Simulation summary

CoAl [Pm-3m], free-standing 1.27 nm thick (100) film, 9 atomic layers, both faces Al-terminated; DFT (PBEsol) (remark: this method missed its lab check on elements' work functions); work function 3.74 eV
MoCp(CO)2(NO) adsorbed on Mo(111); detailed balance with unit sticking on RPBE//rev-vdW-DF2 (remark: the same calculation in rev-vdW-DF2 missed its lab check on binding energies); log10 of the desorption rate constant in s⁻¹ (200 °C) -8.4; log10 of the desorption rate constant in s⁻¹ (300 °C) -3.4; log10 of the desorption rate constant in s⁻¹ (400 °C) 0.1
4H-SiC [P63mc], interstitial Ir, net spin 0 μB at charge +3 and 1 μB at charge +2; HISS (remark: one charge is never the lowest (negative U); such values missed their lab check); vertical emission energy if radiative (electron capture at charge +3) 1.67 eV; vertical photoionization energy (electron release from charge +2) 2.71 eV; vertical emission energy if radiative (hole capture at charge +2) 0.97 eV; vertical photoionization energy (hole release from charge +3) 2.01 eV
Al₂Ti [Cmmm, orthorhombic], antisite Al on the Ti sublattice (AlTi), with lattice parameters ordered a < b; RPBE + dilute-defect thermodynamics (remark: not checked against measurements); effective formation energy at low temperature (stoichiometric crystal) 1.05 eV
O⁺ fragment ion production via e⁻ + NbOCl₂ → NbCl₂ + O⁺ + 2e⁻ in the gas phase; PBE0-D3(BJ)//ωB97X-D3(BJ) (remark: not checked against measurements); thermochemical threshold energy at 0 K 20.94 eV
α-alumina [R3̄c, rhombohedral], Ag interstitial defect (Agᵢ), lowest-energy structure on the migration pathway; DFT (PBEsol) (remark: a rival form or path lies close; the supercell may bias an open shell's anisotropy; not checked against measurements); lowest principal value of the elastic dipole (positive if it expands the crystal) (charge +2, Fermi level at the valence band top) 18.6 eV; middle principal value of the elastic dipole (positive if it expands the crystal) (charge +2, Fermi level at the valence band top) 25.6 eV; highest principal value of the elastic dipole (positive if it expands the crystal) (charge +2, Fermi level at the valence band top) 51.0 eV
α-AlF3(01-12) with one added AlF3 unit, reaction Al(CH3)3* → Al(CH3)3(g) at the added Al atom (originally bonded to 5 F), 1.92 nm² cell; rev-vdW-DF2//r2SCAN+rVV10 (remark: not checked against measurements; a state may be metastable); desorption energy of the etch product 1.80 eV
zircon-type ZrSiO₄, H–H complex (Hᵢ–Hᵢ), charge 0, atom: O with 1 Si at 1.63 Å and 2 Zr at 2.16 to 2.25 Å, 2.2 Å from the defect; r2SCAN ΔSCF (remark: such values missed their lab check); core-level O 1s binding-energy shift (relative to the perfect crystal) 0.14 eV; initial-state part of the O 1s shift (relative to the perfect crystal) 0.18 eV; final-state (screening) part of the O 1s shift (relative to the perfect crystal) -0.04 eV
low quartz (silica), H–Hf complex (Hᵢ–Hf_Si), spin state with total moment 0 μB for defect charge +1 and 1 μB for defect charge 0; DFT (r2SCAN) (remark: one charge is never the lowest (negative U); such barriers missed their lab check, and real ones can be far lower); Marcus capture barrier (electron capture at charge +1) 0.00 eV; classical capture barrier from the configuration-coordinate curves (hole capture at charge 0) 1.17 eV; Marcus capture barrier (hole capture at charge 0) 1.32 eV
amorphous phase of In-Ga-Zn-O with 4:2:3 cation stoichiometry, O atom (bonded to 1 In, 1 Ga and 2 Zn; 3.53 Å from the defect) at an O vacancy (charge 0; the missing O was bonded to 2 In and 2 Ga; nearest metals Ga at 1.5 Å, Ga at 1.9 Å, In at 2.4 Å, In at 2.5 Å and Zn at 3.5 Å); DFT (r2SCAN) (remark: not checked against measurements; a learned potential made the glass; it may ionize in a larger cell; with the core hole its sign may differ); initial-state O 1s binding-energy shift (relative to its element's mean in the defect-free film) -0.09 eV; initial-state O 1s binding-energy shift (relative to the same atom without the defect) 0.04 eV
a shorted capacitor of tetragonal (P4mm) PbTiO3 (001) between Pt(001) electrodes, 17 cation planes thick, ending in TiO2, fcc Pt strained to fit the film, abrupt single-domain model; RPBE on r2SCAN+rVV10 geometries (remark: not checked against measurements; a band edge may be pinned at the Fermi level); out-of-plane electric field in the film (negative if it opposes the polarization) -1.5 MV/cm
Si-terminated C54-TiSi₂(111) with one Ti atom 1.0 Å below the surface replaced by Mo, lattice parameters a < b < c; RPBE on rescaled rev-vdW-DF2 geometries (remark: the same calculation in rev-vdW-DF2 missed its lab check on pure metals; the clean surface is partly reconstructed); substitution energy (Mo taken from solid Mo, Ti returned to solid Ti) 0.26 eV; segregation energy (from the like site 4.7 Å deep, negative if this site is favored) -0.03 eV
Hf(N(CH3)2)3(NH3) adsorbed on Hf/N-terminated HfN(100); rev-vdW-DF2 (remark: this method missed its lab check; the program warned about an electronic state); formation energy (against Hf(s), CH4(g), NH3(g) and H2(g)) 1.24 eV
gaseous Fe(C4H6)(CO)2, name: (butadiene)dicarbonyliron; ωB97M-V//ωB97X-D3(BJ) (remark: not checked against measurements; a ground state's spin is unsure; spin-contaminated); vertical electron affinity 1.03 eV
bare Mo(110) versus amorphous TiO2 with 4.1 OH per nm², initial uptake of MoCl5 after the inhibitor butanal (100 Pa; a layer with a one-molecule gap in each cell wherever it stays), precursor at 10 Pa; transition-state theory on r2SCAN+rVV10 (no better than guessing on published processes) (remark: this method missed its lab check on sticking probabilities; first steps on ideal surfaces, not a film's selectivity; one patch of a glass that a learned potential made; this approach missed its lab check on selectivity; uptake on Mo(110) is rough; uptake on TiO2 is rough); log10 of the uptake rate on Mo(110) over that on TiO2 (250 °C) 0.0; log10 of the uptake rate on Mo(110) over that on TiO2 (400 °C) 0.0
zinc- and silicon-codoped wurtzite AlN, with 16.7% and 16.7% of cation sites occupied, respectively, (0001) film, biaxial strain ε = +1%, one Al₃₂Zn₈Si₈N₄₈ quasirandom cell, no domain walls; DFT (LDA) (remark: the same calculation in r2SCAN+rVV10 missed its lab check); piezoelectric constant d33,f of a clamped film (along its normal) 4.24 pm/V
grain-boundary Ag in fcc Cu, S11 (332)[11̄0] symmetric tilt boundary, Cu-site substitution, d = 0.7 Å from the GB plane, GB area per solute 1.20 nm²; DFT (r2SCAN) (remark: this method missed its lab check); segregation energy from a substitutional site in bulk Cu (negative if bound) -0.21 eV
tetragonal BaTiO3 [P4mm], interstitial Fe; hybrid DFT (HSE06) (remark: the perfect host is probably unstable at 0 K; this charge state isn't settled); distance from the Fe atom to its nearest neighbour, O (charge +4) 1.78 Å; distance from the Fe atom to its nearest neighbour, O (charge +3) 1.81 Å; distance from the Fe atom to its nearest neighbour, O (charge +2) 1.89 Å; distance from the Fe atom to its nearest neighbour, O (charge +1) 1.93 Å
CHCHCHC adsorbed on Si-terminated t-WSi₂(112); rev-vdW-DF2; shortest bond from adsorbate C to surface Si 1.87 Å; shortest bond from adsorbate C to surface W 2.29 Å; longest C-C bond length within the adsorbate 1.49 Å; longest C-H bond length within the adsorbate 1.10 Å
substitutional fluorine impurity (F_O) in an amorphous oxide of Ga and Zn in the atomic ratio 1:5, O site with Ga–O = 1.84 Å and Zn–O = 1.96, 2.06, 2.15 Å before defect formation, E_F = E_CBM, chemical potentials from ½F₂ and ½O₂; DD-PBE0 (remark: a learned potential made the glass; not checked against measurements; one site in one model); formation energy (charge +1) 0.15 eV
gas-phase dissociative ionization e⁻ + BMe3(PH3) → BMe3 + PH3⁺ + 2 e⁻; B2GP-PLYP-D3(BJ)//ωB97X-D3(BJ) (remark: not checked against measurements); thermochemical threshold energy at 0 K 9.74 eV
RhF₅ + HF abstraction channel of the gas-phase H + RhF₆ reaction; PBE0-D3(BJ) on a saddle from the learned potential OrbMol-v2 (remark: not checked against measurements; DFT didn't confirm this saddle); transition-state electronic energy relative to the separated reactants (triplet path) 68.6 kJ/mol
gallium arsenide [F4̄3m, cubic], Fe_Ga at the Ga core of the 90° Shockley partial dislocation, Burgers vector 1/6⟨112⟩, line along ⟨110⟩, glide plane (111), core structure: glide set, with the double-period reconstruction, one defect per 16.0 Å of line; dielectric-dependent r2SCAN hybrid on r2SCAN geometries (remark: the same calculation in r2SCAN missed its lab check in Si; includes the potential of a charged line, which depends on the cell); binding energy to the dislocation (positive if they attract, charge -1) 0.11 eV
NH₃ + Si(OH)₃(OSiH₃) reaction yielding Si(OH)₃(NH₂) + SiH₃(OH) in water, undissociated solutes at 1 mol L⁻¹ in pure water, no explicit solvent molecules; LC-ωPBE-D3(BJ)/SMD//B3LYP-D4 (remark: checked against only a few measurements); Gibbs energy of reaction at 25 °C 47.7 kJ/mol
W(110)/a-SiO₂/W(110) stack with 1.8 extra O atoms per nm², O atom (bonded to 1 Si at 1.64 Å and 2 W at 2.18 Å; 1.7 Å into the amorphous SiO2 from the electrode's outer plane) in a stack; PBEsol ΔSCF on r2SCAN geometries (remark: atoms' shifts narrowly missed their lab check; one small model of the interface; the stack has a lower, rebuilt form; the oxide's binding energies are probably too high); core-level O 1s binding energy (from the Fermi level, calibrated to one measured line) 531.38 eV
Si(100)-(2×1) passivated with one H per dimer atom, in which 6.8 H/nm² have been swapped for I, removal of one surface atom as SiI2(g), 1.18 nm² supercell; RPBE//r2SCAN+rVV10 (remark: not checked against measurements; an upper bound); removal energy (at the easiest site found, with any ligands taken from the surface) 2.84 eV
gas-phase intermediate on the protolysis route from NbCl₅ + N₂H₄ to Nb(NH₂NH)Cl₄ + HCl, multiplicity = 1, with the newly formed Nb-N bond, the pre-existing H-N bond and no other reacting bond; ωB97X-D3(BJ); entropy at 298 K and 1 bar relative to the separated reactants -162.7 J/(mol K); Cl-H distance (additional bond between the two reactants) 1.96 Å; Cl-H Mayer bond order (additional bond between the two reactants) 0.28; total Hirshfeld charge on the first reactant's atoms -0.31 e
amorphous indium zinc oxide with an atomic In:Zn ratio of 1:2, O atom (bonded to 1 In and 3 Zn; 3.62 Å from the defect) at interstitial H (charge +1; as a hydroxyl; nearest metals Zn at 2.5 Å, In at 2.5 Å, In at 2.7 Å, In at 2.7 Å and In at 2.8 Å); DFT (r2SCAN) (remark: such values missed their lab check; a learned potential made the glass); quadrupole coupling C_Q of ¹⁷O -4.36 MHz; field-gradient asymmetry η 0.56
amorphous InGaZnO4 (cooled at 270 K/ps), O atom (bonded to 1 Ga and 3 Zn; 3.98 Å from the defect) at interstitial H (charge -1; as H on metal; nearest metals Zn at 1.7 Å, In at 1.9 Å, Ga at 2.9 Å, In at 3.1 Å and Ga at 3.5 Å); DFT (r2SCAN) (remark: not checked against measurements; a learned potential made the glass; usually not the lowest form at this charge; includes a lasting rearrangement of the glass; without the cell's charged background, about 0.2 eV higher per unit of positive charge; with the core hole its sign may differ); initial-state O 1s binding-energy shift (relative to its element's mean in the defect-free film) -0.63 eV; initial-state O 1s binding-energy shift (relative to the same atom without the defect) 0.06 eV
O-terminated TiN(111) with 1 ML O on the sites of the next N layer and H on 1/3 of the O atoms, MoO2Br2 adsorbed, surface cell area 0.93 nm²; transition-state theory on optB88-vdW//r2SCAN+rVV10 (remark: not checked against measurements; crowded by its periodic images; the adsorbed molecule is an ion); Arrhenius activation energy of molecular desorption (250 °C) 1.14 eV; log10 of the rate constant of molecular desorption in s⁻¹ (150 °C) 4.0; log10 of the rate constant of molecular desorption in s⁻¹ (250 °C) 6.6; log10 of the rate constant of molecular desorption in s⁻¹ (350 °C) 8.3; log10 of the rate constant of molecular desorption in s⁻¹ (450 °C) 9.6
the gas-phase ion-pair formation e⁻ + TiCpBr → TiCp⁺ + Br⁻ + e⁻; B2GP-PLYP-D3(BJ)//ωB97X-D3(BJ) (remark: not checked against measurements); thermochemical threshold energy at 0 K 7.19 eV
single sulfur solute atom on a substitutional site 4.0 Å below the (110) surface of rhodium; rev-vdW-DF2; height of S above the clean surface's top atoms -4.34 Å; displacement of S from the lattice site 0.50 Å; distance from S to the nearest Rh 2.33 Å; Bader charge of S -0.23 e; largest displacement of a host atom 0.07 Å